Computed values

Au<sub>2</sub>OsRu<sub>3</sub>Sc<sub>6</sub> (I4mm) by r²SCAN => formation energy per atom -0.74 eV per atom
Cl<sub>2</sub>HK (R-3m) by HSE06 => formation energy per atom -1.31 eV per atom
ScZnZr<sub>4</sub> (Cmmm) by r²SCAN => formation energy per atom -0.06 eV per atom
CuIn (P6<sub>3</sub>/mmc) by WC => formation energy per atom 0.10 eV per atom
Al<sub>2</sub>CoNi<sub>3</sub> (P2/m) by PBEsol => formation energy per atom -0.41 eV per atom
AgGeHf (P-6m2) by HSE06 (remark: doubtful: it includes the strain energy of another functional's geometry) => formation energy per atom -0.19 eV per atom
Mo<sub>5</sub>Ta<sub>3</sub> (P4mm) by TM (remark: doubtful: it includes the strain energy of another functional's geometry) => formation energy per atom -0.13 eV per atom
LaPdAs (P63/mmc) by SevenNet-l3i5 (machine-learned potential) => formation energy per atom -1.27 eV per atom
As4Se3 (R-3m) by vdW-DF-cx => formation energy per atom -0.09 eV per atom
GaH<sub>4</sub>Rb (F-43m) by PBEsol => formation energy per atom -0.20 eV per atom
Hg<sub>3</sub>I<sub>3</sub>N (Pm) by r²SCAN+rVV10 => formation energy per atom -0.07 eV per atom
CSi<sub>2</sub>SrW<sub>2</sub> (P4/mmm) by rVV10 => formation energy per atom -0.17 eV per atom
Ta<sub>2</sub>TiW<sub>2</sub> (I4mm) by MACE-MPA-0 (machine-learned potential) => formation energy per atom -0.03 eV per atom
Ga<sub>3</sub>NiRu<sub>2</sub>Zr<sub>3</sub> (P-62m) by PBEsol => formation energy per atom -0.65 eV per atom
B<sub>4</sub>TiY (P6/mmm) by LDA => formation energy per atom -0.88 eV per atom
LaMgSn (P4/nmm) by HSE06 (remark: doubtful: it includes the strain energy of another functional's geometry) => formation energy per atom -0.69 eV per atom